Simulation summary

amorphous InGaZnO4, O atom (bonded to 1 In, 1 Ga and 2 Zn; 2.81 Å from the defect) at an O vacancy holding one H (charge -1; as H on metal; the missing O was bonded to 1 In and 3 Zn; nearest metals In at 1.4 Å, Zn at 2.2 Å, Zn at 2.4 Å, Zn at 3.0 Å and In at 3.2 Å) / HSE06 on r²SCAN geometries (remark: such values missed their lab check; a learned potential made the glass; metals trap two of the electrons, and in HSE06 such forms are almost never as stable as charge +1; includes a lasting rearrangement of the glass) / ¹⁷O quadrupole coupling constant (C_Q) -3.33 MHz